{"compound": "aqueous-phase scission of the silicon–oxygen bond in Si(OH)₃-OSi(OH)₃ (a molecular model for SiO₂) by HF", "system": "2 further explicit waters, etchant at 1 mol/L, associative path", "method": "LC-ωPBE-D3(BJ)/SMD//B3LYP-D4", "remark": "this method missed its lab check", "Gibbs free energy barrier at 25 °C (largest rise from the reactants or any preceding minimum) [kJ mol⁻¹]": 60.8, "log10 of the per-bond transition state theory rate in s⁻¹ at 25 °C in 1 M etchant": 2.1}
{"compound": "H₃PO₄-promoted aqueous hydrolysis of the Si-Si bond of Si(SiH₃)₂F-SiH₃ (Si cluster model)", "system": "3 further explicit waters, etchant at 1 mol/L, associative path", "method": "ωB97M-V/SMD//B3LYP-D4", "remark": "this method missed its lab check", "Gibbs free energy barrier at 25 °C (largest rise from the reactants or any preceding minimum) [kJ mol⁻¹]": 112.3, "log10 of the per-bond transition state theory rate in s⁻¹ at 25 °C in 1 M etchant": -6.9, "log k_2 (Eyring, per bond, k_2 in M⁻¹ s⁻¹, 25 °C, infinite dilution)": -6.9}
{"compound": "Ge-Ge bond oxidation by aqueous H₂SO₅ in wet etching of germanium (modeled as a GeH(GeH₃)(OH)-GeH₃ cluster)", "system": "3 further explicit waters, etchant at 1 mol/L, its parts already together, multistep oxidation", "method": "ωB97M-V/SMD//B3LYP-D4", "remark": "this method missed its lab check; B3LYP-D4 and ωB97M-V disagree, so the saddle may be misplaced; probably too high, as this functional overestimates saddles with a long O-O bond; ωB97M-V's barriers for Ge and SiGe are far above those from measured etch rates", "Gibbs free energy barrier at 25 °C (largest rise from the reactants or any preceding minimum) [kJ mol⁻¹]": 104.0, "log10 of the per-bond transition state theory rate in s⁻¹ at 25 °C with 1 M preformed etchant complex": -5.4}
{"compound": "aqueous cleavage of the Si-Si bond of SiH-Si at a corner of a ten-atom cage cut from silicon and capped with H, as on a (111) face (a cluster model of silicon) by water (helped by H3PO4)", "system": "3 further explicit waters, etchant at 1 mol/L, an alternative to the lowest path found, associative path", "method": "ωB97M-V/C-PCM//B3LYP-D4", "remark": "this method missed its lab check", "Gibbs free energy barrier at 25 °C (largest rise from the reactants or any preceding minimum) [kJ mol⁻¹]": 181.4}
{"compound": "aqueous HF etching of the Hf–O bond of Hf(OH)₃-OY(OH)₂(H₂O) (cluster model of doped/mixed HfO₂)", "system": "3 further explicit waters, etchant at 1 mol/L, a path on which the metal first binds the new group", "method": "LC-ωPBE-D3(BJ)/SMD//B3LYP-D4", "remark": "this method missed its lab check; a structure keeps a stray imaginary mode; the metal has fewer neighbors than in many solids, so may react far more easily than its film; the metal may hold too few waters; ωB97M-V's barriers on metals are below measured ones; forms with a further bridge, which can be much lower, were left out", "Gibbs free energy barrier at 25 °C (largest rise from the reactants or any preceding minimum) [kJ mol⁻¹]": 53.2, "log10 of the per-bond transition state theory rate in s⁻¹ at 25 °C in 1 M etchant": 3.5}
{"compound": "hydrolytic cleavage of the silicon–oxygen bond of the SiO₂ model compound Si(OSiH₃)(OH)₂-OSiH₃ by H2O in an aqueous medium", "system": "6 further explicit waters, in pure water, an alternative to the lowest path found, associative path", "method": "PBE0-D3(BJ)/SMD//B3LYP-D4", "remark": "this method missed its lab check", "Gibbs free energy barrier at 25 °C (largest rise from the reactants or any preceding minimum) [kJ mol⁻¹]": 73.3}
{"compound": "hydrolytic cleavage of the zirconium–oxygen bond of the ZrO₂ model compound Zr(OH)F₂-OZr(OH)₃ by H2O in an aqueous medium", "system": "3 further explicit waters, in pure water, hydrolysis", "method": "ωB97M-V/C-PCM//B3LYP-D4", "remark": "this method missed its lab check; the metal has fewer neighbors than in many solids, so may react far more easily than its film; the metal may hold too few waters; ωB97M-V's barriers on metals are below measured ones; forms with a further bridge, which can be much lower, were left out", "Gibbs free energy barrier at 25 °C (largest rise from the reactants or any preceding minimum) [kJ mol⁻¹]": 60.5, "log10(k_Eyring/s⁻¹) per bond at 25 °C in pure water": 2.2}
{"compound": "aqueous HF-assisted H₂O₂ oxidation of the Ge-H bond of Ge(GeH₃)₃-H, a cluster model for germanium", "system": "3 further explicit waters, etchant at 1 mol/L, its parts already together, one-step oxidation", "method": "r2SCAN-D4/SMD//B3LYP-D4", "remark": "this method missed its lab check; B3LYP-D4 and ωB97M-V disagree, so the saddle may be misplaced; ωB97M-V's barriers for Ge and SiGe are far above those from measured etch rates", "Gibbs free energy barrier at 25 °C (largest rise from the reactants or any preceding minimum) [kJ mol⁻¹]": 74.0, "log10 of the per-bond transition state theory rate in s⁻¹ at 25 °C with 1 M preformed etchant complex": -0.2}
{"compound": "Si-Si bond oxidation in an aqueous medium with HO₂⁻ as the oxidant (silicon represented by a SiF₃-SiH₂OH cluster)", "system": "3 further explicit waters, etchant at 1 mol/L, multistep oxidation", "method": "LC-ωPBE-D3(BJ)/SMD//B3LYP-D4", "remark": "this method missed its lab check", "Gibbs energy of activation at 25 °C taken as the largest increase from the reactants or any preceding minimum on or off the reaction path [kJ mol⁻¹]": 63.9, "log10 of the per-bond transition state theory rate in s⁻¹ at 25 °C in 1 M etchant": 1.6}
{"compound": "the aqueous oxidation of the Si-Si bond of SiF3-SiH3 (a cluster model of silicon) by H2SO5", "system": "3 further explicit waters, etchant at 1 mol/L, its parts already together, multistep oxidation", "method": "LC-ωPBE-D3(BJ)/SMD//B3LYP-D4", "remark": "this method missed its lab check", "Gibbs free energy barrier at 25 °C (largest rise from the reactants or any preceding minimum) [kJ mol⁻¹]": 87.4, "log10 of the per-bond transition state theory rate in s⁻¹ at 25 °C with 1 M preformed etchant complex": -2.5}
{"compound": "the aqueous cleavage of the Mo-O bond of MoO2(OH)-OMoO2OH (a cluster model of MoO3) by acetic acid", "system": "3 further explicit waters, etchant at 1 mol/L, a second alternative to the lowest path found, a path on which the metal first binds the new group", "method": "PBE0-D3(BJ)/SMD//B3LYP-D4", "remark": "this method missed its lab check; the metal has fewer neighbors than in many solids, so may react far more easily than its film; the metal may hold too few waters; ωB97M-V's barriers on metals are below measured ones; forms with a further bridge, which can be much lower, were left out", "Gibbs free energy barrier at 25 °C (largest rise from the reactants or any preceding minimum) [kJ mol⁻¹]": 46.4}
{"compound": "the aqueous cleavage of the Si-O bond of Si(CH2CH2CF3)(CH3)2-OSiH3 (a cluster model of a silylated oxide or low-k film) by HF2⁻", "system": "3 further explicit waters, etchant at 1 mol/L, associative path", "method": "ωB97M-V/SMD//B3LYP-D4", "remark": "this method missed its lab check", "Gibbs free energy barrier at 25 °C (largest rise from the reactants or any preceding minimum) [kJ mol⁻¹]": 84.4, "log10 of the per-bond transition state theory rate in s⁻¹ at 25 °C in 1 M etchant": -2.0, "log k_2 (Eyring, per bond, k_2 in M⁻¹ s⁻¹, 25 °C, infinite dilution)": -2.0}
{"compound": "cleavage of the Si(OH)-Si back bond (the Si-Si bond) by aqueous HF₂⁻ and NH₄⁺ at a corner of a ten-atom Si cluster capped with H, representing a Si(111) face", "system": "3 further explicit waters, etchant at 1 mol/L, its parts already together, associative path", "method": "ωB97M-V/C-PCM//B3LYP-D4", "remark": "this method missed its lab check", "Gibbs free energy barrier at 25 °C (largest rise from the reactants or any preceding minimum) [kJ mol⁻¹]": 77.6, "log10 of the per-bond transition state theory rate in s⁻¹ at 25 °C with 1 M preformed etchant complex": -0.8}
{"compound": "the aqueous cleavage of the Si-O bond of SiF3-OSiH3 (a cluster model of SiO2) by acetic acid", "system": "3 further explicit waters, etchant at 1 mol/L, an alternative to the lowest path found, associative path", "method": "LC-ωPBE-D3(BJ)/SMD//B3LYP-D4", "remark": "this method missed its lab check; a structure keeps a stray imaginary mode", "Gibbs free energy barrier at 25 °C (largest rise from the reactants or any preceding minimum) [kJ mol⁻¹]": 59.9}
{"compound": "cluster-model (Si10, H-capped, (111)-like) corner SiF-Si bond under oxidation by HO₂⁻ in aqueous solution", "system": "3 further explicit waters, etchant at 1 mol/L, multistep oxidation", "method": "LC-ωPBE-D3(BJ)/SMD//B3LYP-D4", "remark": "this method missed its lab check", "Gibbs energy of activation at 25 °C taken as the largest increase from the reactants or any preceding minimum on or off the reaction path [kJ mol⁻¹]": 67.3, "log10 of the per-bond transition state theory rate in s⁻¹ at 25 °C in 1 M etchant": 1.0}
{"compound": "HF-mediated Al–N bond scission in aqueous [Al(OH)₃–NH₂]⁻ (cluster model for AlN in alkaline media)", "system": "3 further explicit waters, etchant at 1 mol/L, a path on which the metal first binds the new group", "method": "ωB97M-V/C-PCM//B3LYP-D4", "remark": "this method missed its lab check; the metal has fewer neighbors than in many solids, so may react far more easily than its film; the metal may hold too few waters; ωB97M-V's barriers on metals are below measured ones", "Gibbs free energy barrier at 25 °C (largest rise from the reactants or any preceding minimum) [kJ mol⁻¹]": 16.3, "log10 of the per-bond transition state theory rate in s⁻¹ at 25 °C in 1 M etchant": 9.9}
{"compound": "Si–C bond cleavage in the SiC or SiCO cluster model Si(OH)₃-CH₂SiH₃ by HF in aqueous solution", "system": "3 further explicit waters, etchant at 1 mol/L, an alternative to the lowest path found, associative path", "method": "ωB97M-V/C-PCM//B3LYP-D4", "remark": "this method missed its lab check", "Gibbs free energy barrier at 25 °C (largest rise from the reactants or any preceding minimum) [kJ mol⁻¹]": 162.4}
{"compound": "the aqueous cleavage of the Si-Ge bond of Si(GeH3)2(OH)-GeH3 (a cluster model of SiGe) by HF with H3O⁺", "system": "3 further explicit waters, etchant at 1 mol/L, its parts already together, an alternative to the lowest path found, associative path", "method": "r2SCAN-D4/SMD//B3LYP-D4", "remark": "this method missed its lab check; ωB97M-V's barriers for Ge and SiGe are far above those from measured etch rates", "Gibbs free energy barrier at 25 °C (largest rise from the reactants or any preceding minimum) [kJ mol⁻¹]": 106.1}
{"compound": "H₃O⁺-assisted hydrolysis of GaCl₂(H₂O)–NHGa(OH)₂(H₂O) (a cluster mimicking GaN) at the Ga–N bond in water", "system": "3 further explicit waters, etchant at 1 mol/L, hydrolysis", "method": "r2SCAN-D4/SMD//B3LYP-D4", "remark": "this method missed its lab check; the metal has fewer neighbors than in many solids, so may react far more easily than its film; the metal may hold too few waters; ωB97M-V's barriers on metals are below measured ones; forms with a further bridge, which can be much lower, were left out", "Gibbs free energy barrier at 25 °C (largest rise from the reactants or any preceding minimum) [kJ mol⁻¹]": 70.4, "log10 of the per-bond transition state theory rate in s⁻¹ at 25 °C in 1 M etchant": 0.5}
{"compound": "Si–O bond cleavage in Si(OSiH₃)F₂-OSiH₃ (a cluster model of SiO₂) by F⁻ in aqueous solution", "system": "3 further explicit waters, etchant at 1 mol/L, an alternative to the lowest path found, associative path", "method": "r2SCAN-D4/SMD//B3LYP-D4", "remark": "this method missed its lab check", "Gibbs free energy barrier at 25 °C (largest rise from the reactants or any preceding minimum) [kJ mol⁻¹]": 41.4}
{"compound": "reaction of aqueous HF₂⁻ with the SiF₃–AsH₂ cluster (As-doped Si model) breaking the Si–As bond", "system": "3 further explicit waters, etchant at 1 mol/L, an alternative to the lowest path found, associative path", "method": "PBE0-D3(BJ)/SMD//B3LYP-D4", "remark": "this method missed its lab check; rough, as a constrained structure stands in for a saddle", "Gibbs free energy barrier at 25 °C (largest rise from the reactants or any preceding minimum) [kJ mol⁻¹]": 34.4}
{"compound": "aqueous cleavage of the Ge-O bond of Ge(GeH3)(OH)2-OGeH3 (a cluster model of germanium's native oxide) by water", "system": "3 further explicit waters, in pure water, associative path", "method": "LC-ωPBE-D3(BJ)/SMD//B3LYP-D4", "remark": "this method missed its lab check", "Gibbs free energy barrier at 25 °C (largest rise from the reactants or any preceding minimum) [kJ mol⁻¹]": 91.6, "log10(k_Eyring/s⁻¹) per bond at 25 °C in pure water": -3.3}
{"compound": "wet-etch step in which aqueous F⁻ together with NH₄⁺ breaks the Si-N bond of Si(CH₃)(NH₂)₂-NHSiH₃ (cluster model for SiCN)", "system": "3 further explicit waters, etchant at 1 mol/L, its parts already together, associative path", "method": "LC-ωPBE-D3(BJ)/SMD//B3LYP-D4", "remark": "this method missed its lab check; probably overstates the barrier, as another protonated group would leave first; ωB97M-V's Si-N barriers are far below those from measured etch rates", "Gibbs free energy barrier at 25 °C (largest rise from the reactants or any preceding minimum) [kJ mol⁻¹]": 62.9, "log10 of the per-bond transition state theory rate in s⁻¹ at 25 °C with 1 M preformed etchant complex": 1.8}
{"compound": "NH₃-promoted aqueous hydrolysis of SiF₃-H at the Si-H bond", "system": "3 further explicit waters, etchant at 1 mol/L, associative path", "method": "LC-ωPBE-D3(BJ)/SMD//B3LYP-D4", "remark": "this method missed its lab check", "Gibbs free energy barrier at 25 °C (largest rise from the reactants or any preceding minimum) [kJ mol⁻¹]": 87.2, "log10 of the per-bond transition state theory rate in s⁻¹ at 25 °C in 1 M etchant": -2.5}
{"compound": "aqueous oxidation of the Si-Si bond of SiH(OSiH3)(SiH3)-SiH3 (a cluster model of silicon's native oxide) by ClO⁻", "system": "3 further explicit waters, etchant at 1 mol/L, one-step oxidation", "method": "LC-ωPBE-D3(BJ)/SMD//B3LYP-D4", "remark": "this method missed its lab check; only the oxidant's O transfer was searched, and its Cl transfer may be much faster", "Gibbs free energy barrier at 25 °C (largest rise from the reactants or any preceding minimum) [kJ mol⁻¹]": 51.8, "log10 of the per-bond transition state theory rate in s⁻¹ at 25 °C in 1 M etchant": 3.7}
{"compound": "the aqueous cleavage of the Si-O bond of Si(CH2CH2CF3)(OH)2-OSiH3 (a cluster model of a low-k film or a silane's monolayer) by HF", "system": "3 further explicit waters, etchant at 1 mol/L, an alternative to the lowest path found, associative path", "method": "LC-ωPBE-D3(BJ)/SMD//B3LYP-D4", "remark": "this method missed its lab check", "Gibbs free energy barrier at 25 °C (largest rise from the reactants or any preceding minimum) [kJ mol⁻¹]": 70.9}
{"compound": "the aqueous cleavage of the Ge-Ge bond of Ge(OH)3-GeH3 (a cluster model of germanium) by HF with H3O⁺", "system": "3 further explicit waters, etchant at 1 mol/L, its parts already together, an alternative to the lowest path found, associative path", "method": "r2SCAN-D4/SMD//B3LYP-D4", "remark": "this method missed its lab check; ωB97M-V's barriers for Ge and SiGe are far above those from measured etch rates", "Gibbs free energy barrier at 25 °C (largest rise from the reactants or any preceding minimum) [kJ mol⁻¹]": 174.1}
{"compound": "aqueous cleavage of the Si-Si bond of Si(OH)3-SiH2CH3 (a cluster model of carbon-doped silicon) by water", "system": "3 further explicit waters, in pure water, an alternative to the lowest path found, associative path", "method": "PBE0-D3(BJ)/SMD//B3LYP-D4", "remark": "this method missed its lab check", "Gibbs free energy barrier at 25 °C (largest rise from the reactants or any preceding minimum) [kJ mol⁻¹]": 121.2}
{"compound": "Si–Ge bond cleavage in SiH₂(GeH₃)-GeH₃ (a cluster model of SiGe) by F⁻ in aqueous solution", "system": "4 further explicit waters, etchant at 1 mol/L, associative path", "method": "PBE0-D3(BJ)/SMD//B3LYP-D4", "remark": "this method missed its lab check; ωB97M-V's barriers for Ge and SiGe are far above those from measured etch rates", "Gibbs free energy barrier at 25 °C (largest rise from the reactants or any preceding minimum) [kJ mol⁻¹]": 84.8, "log10 of the per-bond transition state theory rate in s⁻¹ at 25 °C in 1 M etchant": -2.1}
{"compound": "Zn-O bond cleavage in Zn(OH)(H₂O)₂-OZn(OH)(H₂O)₂ (a cluster model for In, Ga, Zn or Sn oxides such as IGZO or ITO) by HF₂⁻ in aqueous solution", "system": "3 further explicit waters, etchant at 1 mol/L, a path on which the metal first binds the new group", "method": "PBE0-D3(BJ)/SMD//B3LYP-D4", "remark": "this method missed its lab check; the metal has fewer neighbors than in many solids, so may react far more easily than its film; the metal may hold too few waters; ωB97M-V's barriers on metals are below measured ones; forms with a further bridge, which can be much lower, were left out", "Gibbs free energy barrier at 25 °C (largest rise from the reactants or any preceding minimum) [kJ mol⁻¹]": 53.1, "log10 of the per-bond transition state theory rate in s⁻¹ at 25 °C in 1 M etchant": 3.5}
{"compound": "Ge-Si bond oxidation in an aqueous medium with ClO⁻ as the oxidant (SiGe represented by a GeH(SiH₃)(OH)-SiH₃ cluster)", "system": "3 further explicit waters, etchant at 1 mol/L, multistep oxidation", "method": "ωB97M-V/C-PCM//B3LYP-D4", "remark": "this method missed its lab check; only the oxidant's O transfer was searched, and its Cl transfer may be much faster; ωB97M-V's barriers for Ge and SiGe are far above those from measured etch rates", "Gibbs free energy barrier at 25 °C (largest rise from the reactants or any preceding minimum) [kJ mol⁻¹]": 36.9, "log10 of the per-bond transition state theory rate in s⁻¹ at 25 °C in 1 M etchant": 6.3}
{"compound": "wet-etch step in which aqueous HF₂⁻ with NH₄⁺ cleaves the Ge-Ge bond of GeH(GeH₃)(OH)-GeH₃ (cluster model of Ge)", "system": "3 further explicit waters, etchant at 1 mol/L, its parts already together, direct path with no adduct", "method": "ωB97M-V/C-PCM//B3LYP-D4", "remark": "this method missed its lab check; a lower path may exist; ωB97M-V's barriers for Ge and SiGe are far above those from measured etch rates", "Gibbs free energy barrier at 25 °C (largest rise from the reactants or any preceding minimum) [kJ mol⁻¹]": 138.8, "log10 of the per-bond transition state theory rate in s⁻¹ at 25 °C with 1 M preformed etchant complex": -11.5}